First-principles data

When LiScTe2 (space group No. 166) (temperature: 600, bands: hse06, carriers: electrons, doping: 19) is calculated with AMSET without the carriers' screening of phonons (r2SCAN's bands fitted to HSE06's, with spin-orbit coupling), the n-type Seebeck coefficient S (10¹⁹ cm⁻³, 600 K, AMSET) is -414 μV K⁻¹.